{"formula": "rhombohedral Ga1 Ge1 Se1", "sg": "R-3m", "case": "at 600 kelvin", "xc": "r2SCAN+rVV10", "50% quantile of the κL-weighted phonon frequency distribution [cm-1]": 55, "90% quantile of the κL-weighted phonon frequency distribution [cm-1]": 106}
{"formula": "double perovskite Ba2ScTaO6", "sg": "Fm-3m", "case": "at 600 K", "xc": "r2SCAN", "50% quantile of the κL-weighted phonon frequency distribution [cm-1]": 81, "90% quantile of the κL-weighted phonon frequency distribution [cm-1]": 296}
{"formula": "monoclinic N3 Nb1 Sr2", "sg": "C2/c", "case": "at 300 kelvin", "xc": "r2SCAN", "50% quantile of the κL-weighted phonon frequency distribution [cm-1]": 49, "90% quantile of the κL-weighted phonon frequency distribution [cm-1]": 226}
{"formula": "monoclinic Co4 Mn1 S8", "sg": "C2/m", "case": "at 600 kelvin", "xc": "r2SCAN", "50% quantile of the κL-weighted phonon frequency distribution [cm-1]": 81, "90% quantile of the κL-weighted phonon frequency distribution [cm-1]": 158}
{"formula": "Mg6ZnCoO8", "sg": "P4/mmm", "case": "at 300 K", "xc": "r2SCAN+U", "50% quantile of the κL-weighted phonon frequency distribution [cm-1]": 68, "90% quantile of the κL-weighted phonon frequency distribution [cm-1]": 323}
{"formula": "tetragonal Cr1 Ge1 O6 V1", "sg": "P4_2nm", "case": "at 600 kelvin", "xc": "r2SCAN+U", "50% quantile of the κL-weighted phonon frequency distribution [cm-1]": 113, "90% quantile of the κL-weighted phonon frequency distribution [cm-1]": 328}
{"formula": "monoclinic As3 Cd2 I1", "sg": "C2/c", "case": "at 300 kelvin", "xc": "r2SCAN+rVV10", "50% quantile of the κL-weighted phonon frequency distribution [cm-1]": 26, "90% quantile of the κL-weighted phonon frequency distribution [cm-1]": 92}
{"formula": "monoclinic Sb2 Se4 V1", "sg": "C2/m", "case": "at 300 kelvin", "xc": "r2SCAN+rVV10", "50% quantile of the κL-weighted phonon frequency distribution [cm-1]": 34, "90% quantile of the κL-weighted phonon frequency distribution [cm-1]": 93}
{"formula": "ZnBe3O4", "sg": "I-42m", "case": "at 600 K", "xc": "r2SCAN", "50% quantile of the κL-weighted phonon frequency distribution [cm-1]": 119, "90% quantile of the κL-weighted phonon frequency distribution [cm-1]": 475}
{"formula": "orthorhombic yttrium oxytungstate (Y2WO6)", "sg": "P2_12_12_1", "case": "at 600 kelvin", "xc": "r2SCAN", "50% quantile of the κL-weighted phonon frequency distribution [cm-1]": 50, "90% quantile of the κL-weighted phonon frequency distribution [cm-1]": 119}
{"formula": "MgCd2S3", "sg": "Imm2", "case": "at 300 K", "xc": "r2SCAN", "50% quantile of the κL-weighted phonon frequency distribution [cm-1]": 35, "90% quantile of the κL-weighted phonon frequency distribution [cm-1]": 95}
{"formula": "aluminium cyclohexaphosphate (AlP3O9)", "case": "at 600 kelvin", "xc": "r2SCAN", "50% quantile of the κL-weighted phonon frequency distribution [cm-1]": 77, "90% quantile of the κL-weighted phonon frequency distribution [cm-1]": 395}
{"formula": "tetragonal Cu1 Ga5 S8", "sg": "P-42m", "case": "at 600 kelvin", "xc": "r2SCAN", "50% quantile of the κL-weighted phonon frequency distribution [cm-1]": 41, "90% quantile of the κL-weighted phonon frequency distribution [cm-1]": 101}
{"formula": "monoclinic Na1 O6 Os1 Pr2", "sg": "P2_1/c", "case": "at 600 kelvin", "xc": "r2SCAN", "50% quantile of the κL-weighted phonon frequency distribution [cm-1]": 49, "90% quantile of the κL-weighted phonon frequency distribution [cm-1]": 128}
{"formula": "monoclinic Mo1 N3 Y1", "sg": "P2_1/m", "case": "at 300 kelvin", "xc": "r2SCAN", "50% quantile of the κL-weighted phonon frequency distribution [cm-1]": 69, "90% quantile of the κL-weighted phonon frequency distribution [cm-1]": 161}
{"formula": "orthorhombic O5 Tb2 Ti1", "sg": "Pnma", "case": "at 600 kelvin", "xc": "r2SCAN", "50% quantile of the κL-weighted phonon frequency distribution [cm-1]": 53, "90% quantile of the κL-weighted phonon frequency distribution [cm-1]": 191}
{"formula": "orthorhombic Ba2 Cu1 La4 O10 Pt1", "sg": "Cmmm", "case": "at 600 kelvin", "xc": "r2SCAN", "50% quantile of the κL-weighted phonon frequency distribution [cm-1]": 56, "90% quantile of the κL-weighted phonon frequency distribution [cm-1]": 393}
{"formula": "monoclinic Bi1 Mg1 O5 P1", "sg": "P2_1/c", "case": "at 600 kelvin", "xc": "r2SCAN", "50% quantile of the κL-weighted phonon frequency distribution [cm-1]": 45, "90% quantile of the κL-weighted phonon frequency distribution [cm-1]": 264}
{"formula": "orthorhombic Al1 Li1 Na2 P2", "sg": "Cmce", "case": "at 300 kelvin", "xc": "r2SCAN", "50% quantile of the κL-weighted phonon frequency distribution [cm-1]": 70, "90% quantile of the κL-weighted phonon frequency distribution [cm-1]": 201}
{"formula": "lithium niobate-type magnesium titanium trioxide", "case": "at 600 kelvin", "xc": "r2SCAN", "50% quantile of the κL-weighted phonon frequency distribution [cm-1]": 119, "90% quantile of the κL-weighted phonon frequency distribution [cm-1]": 300}
{"formula": "In3AlP4", "sg": "P-43m", "case": "at 300 K", "xc": "r2SCAN", "50% quantile of the κL-weighted phonon frequency distribution [cm-1]": 50, "90% quantile of the κL-weighted phonon frequency distribution [cm-1]": 75}
{"formula": "rhombohedral La4 O12 Ti3", "sg": "R-3", "case": "at 300 kelvin", "xc": "r2SCAN", "50% quantile of the κL-weighted phonon frequency distribution [cm-1]": 65, "90% quantile of the κL-weighted phonon frequency distribution [cm-1]": 285}
{"formula": "monoclinic Cu1 O1 P2 Y2", "sg": "C2/m", "case": "at 300 kelvin", "xc": "r2SCAN", "50% quantile of the κL-weighted phonon frequency distribution [cm-1]": 49, "90% quantile of the κL-weighted phonon frequency distribution [cm-1]": 178}
{"formula": "orthorhombic SRO327 (Sr3Ru2O7)", "sg": "Ccce", "case": "at 300 kelvin", "xc": "r2SCAN", "50% quantile of the κL-weighted phonon frequency distribution [cm-1]": 112, "90% quantile of the κL-weighted phonon frequency distribution [cm-1]": 583}
{"formula": "rhombohedral Gd1 O2 Rb1", "sg": "R-3m", "case": "at 600 kelvin", "xc": "r2SCAN", "50% quantile of the κL-weighted phonon frequency distribution [cm-1]": 80, "90% quantile of the κL-weighted phonon frequency distribution [cm-1]": 169}
{"formula": "Ge2TeSe", "sg": "Pm", "case": "at 300 K", "xc": "r2SCAN+rVV10", "50% quantile of the κL-weighted phonon frequency distribution [cm-1]": 56, "90% quantile of the κL-weighted phonon frequency distribution [cm-1]": 126}
{"formula": "orthorhombic Er3 Ga1 S6", "sg": "Cmc2_1", "case": "at 600 kelvin", "xc": "r2SCAN", "50% quantile of the κL-weighted phonon frequency distribution [cm-1]": 38, "90% quantile of the κL-weighted phonon frequency distribution [cm-1]": 91}
{"formula": "YAgCr2O8", "sg": "I-4", "case": "at 600 K", "xc": "r2SCAN", "50% quantile of the κL-weighted phonon frequency distribution [cm-1]": 63, "90% quantile of the κL-weighted phonon frequency distribution [cm-1]": 394}
{"formula": "rhombohedral Cu1 Mn3 S8 Sn2", "sg": "R3m", "case": "at 300 kelvin", "xc": "r2SCAN", "50% quantile of the κL-weighted phonon frequency distribution [cm-1]": 42, "90% quantile of the κL-weighted phonon frequency distribution [cm-1]": 99}
{"formula": "monoclinic Ag1 S1 Se1 Y1", "sg": "P2_1", "case": "at 300 kelvin", "xc": "r2SCAN", "50% quantile of the κL-weighted phonon frequency distribution [cm-1]": 34, "90% quantile of the κL-weighted phonon frequency distribution [cm-1]": 130}
{"formula": "orthorhombic Cu1 K2 S4 V1", "sg": "Fddd", "case": "at 300 kelvin", "xc": "r2SCAN+rVV10", "50% quantile of the κL-weighted phonon frequency distribution [cm-1]": 47, "90% quantile of the κL-weighted phonon frequency distribution [cm-1]": 155}
{"formula": "green phase BaHo2CuO5", "case": "at 300 kelvin", "xc": "r2SCAN", "50% quantile of the κL-weighted phonon frequency distribution [cm-1]": 50, "90% quantile of the κL-weighted phonon frequency distribution [cm-1]": 141}